{"compound": "Al3Ti", "space_group": "I4/mmm", "system": "Cr dopant on a Ti site, chemical potentials bounded by the elemental phases or spontaneous vacancy formation, competing compounds not considered", "method": "r2SCAN", "remark": "not checked against measurements", "Cr impurity formation energy in the Ti-rich limit, referenced to bulk Cr [eV]": 1.31, "Cr impurity formation energy in the Al-rich limit, referenced to bulk Cr [eV]": -0.44}